Calculated properties

PtMn [P4/mmm], +2% biaxial strain in the (100) plane; HSE03; largest atomic spin magnetic moment 4.299 μ_B [measured: unstrained PtMn (tetragonal, P4/mmm): ordered moment = 4.3 μB (for Mn, 290 K)]